## tetragonal TiWCr2N2 in No. 99, (110) slab, film thickness 8.3 Å
HSE06 results
E_vac − E_F: 3.81 eV

## V3Ga2N in P4132, C substituting for N, 25% C
HSE06 results
DOS near E_F (about ±0.4 eV): 0.377 states/eV per atom

## tetragonal PrCo2Si2 in No. 139
MS-PBEl results
DOS near E_F (about ±0.2 eV): 2.064 states/eV per atom
spin polarization near the Fermi level: 11.88 %
max. atomic spin moment m_s: 0.105 Bohr magnetons

## orthorhombic copper germanium sulphide in No. 44, (100) slab, film thickness 7.5 Å
r2SCAN results
E_vac − E_CBM: 4.96 eV

## monoclinic RaPtBr2Cl4 in No. 5
r2SCAN results
remark: doubtful
effective mass of electrons: 0.52 mₑ

## CaScAu4, (110) slab, about 10 Å thick, with copper in place of the outermost gold
HISS results
DOS near E_F (about ±0.2 eV): 0.465 states/eV per atom

## trigonal Sr5Sb4O15 in No. 164
PBEsol results
calculated bandgap energy: 0.00 eV

## cubic Ta2NbRu in No. 225, (110) slab, film thickness 11.3 Å
PBEsol results
DOS near E_F (about ±0.2 eV): 0.882 states/eV per atom

## hexagonal vanadium digermanide in No. 180
PBEsol+DMFT results
maximum PM-phase persistent d-shell moment: 0.321 Bohr magnetons
largest instantaneous d-shell moment m_inst: 1.911 Bohr magnetons
mass enhancement m*/m: 1.304

## orthorhombic Rh5PtAl6 in No. 65, neutral missing Al atom (next to 6 Al, 2 Pt and 6 Rh), 36-site supercell, all Δμ = 0 relative to the elemental phases
SG4 results
remark: doubtful: it includes the strain energy of another functional's geometry
ΔE_f: 2.46 eV

## orthorhombic YMnAlS4 in No. 74, neutral missing Al atom, 28-atom supercell
PBEsol results
remark: not the ground state
DOS near E_F (about ±0.4 eV): 0.251 states/eV per atom
spin polarization near the Fermi level: 76.16 %
total spin magnetic moment of the cell: 16.95 Bohr magnetons
max. atomic spin moment m_s: 3.721 Bohr magnetons

## Nb3Si2 in P4/mbm, Cd substituting for Si, 1 in 12
vdW-DF3-opt1 results
DOS near E_F (about ±0.4 eV): 0.559 states/eV per atom

## monoclinic SrInClBr2 in No. 11, (010) slab, film thickness 14.1 Å
TASK results
calculated direct band gap: 4.991 eV

## tetragonal Sc2Cu2Bi in No. 127, (101) slab, film thickness 10.0 Å
HISS results
remark: doubtful: it includes the strain energy of another functional's geometry
E_surf: 1.29 J/m²

## Ba2SrTiAl2O9 in P-3m1
PBEsol results
calculated bandgap energy: 0.00 eV

## triclinic Pd13Ni2 in No. 2, neutral missing Pd atom (site 4 of 7), 30-atom supercell
vdW-DF results
DOS near E_F (about ±0.4 eV): 1.569 states/eV per atom
spin polarization near the Fermi level: -32.57 %
total spin magnetic moment of the cell: 11.5 Bohr magnetons
max. atomic spin moment m_s: 0.992 Bohr magnetons

## hexagonal gadolinium sesquioxide in No. 164, (11-20) slab, film thickness 5.6 Å
PBEsol results
max. atomic spin moment m_s: 6.849 Bohr magnetons

## Nb2Ru6B in Fm-3m, Ta substituting for Nb, 1 in 8
optB86b-vdW results
DOS near E_F (about ±0.4 eV): 0.737 states/eV per atom

## tetragonal VCo2Ga3 in No. 123, (110) slab, film thickness 7.9 Å
HSE06 results
DOS near E_F (about ±0.2 eV): 0.487 states/eV per atom

## Fe6CoPd in R-3m
r2SCAN results
DOS near E_F (about ±0.4 eV): 0.506 states/eV per atom
spin polarization near the Fermi level: -47.27 %
max. atomic spin moment m_s: 3.089 Bohr magnetons

## CaFe2Al3 in Cmcm, neutral N interstitial, 24-atom cell
PBEsol results
DOS near E_F (about ±0.4 eV): 0.630 states/eV per atom
spin polarization near the Fermi level: -20.16 %
total spin magnetic moment of the cell: 9.573 Bohr magnetons
max. atomic spin moment m_s: 1.380 Bohr magnetons

## orthorhombic Sr2Bi2O7 in No. 74
HSE06 results
unit-cell edge length a: 7.774 Å
lattice parameter b: 10.78 Å
lattice constant c: 7.871 Å

## monoclinic Cs2Cd2SPo2 in No. 12, (010) slab, film thickness 7.1 Å
HISS results
calculated bandgap energy: 2.33 eV

## ScAlN2 in P4mm, neutral Al vacancy (site 1 of 3), 48-atom cell
r2SCAN results
mean radial shift ⟨Δr⟩ of the defect's first neighbours (negative if inward): 0.203 Å
max. displacement of host atoms: 0.235 Å